According to r²SCAN, Ga2RuSc2 [C2/m] has a states at the Fermi level per eV per atom of its element (Sc 3d) of 0.49, a states at the Fermi level per eV per atom of its element (Ru 4d) of 0.29, a states at the Fermi level per eV per atom of its element (Ga 4s) of 0.020 and a states at the Fermi level per eV per atom of its element (Ga 4p) of 0.26.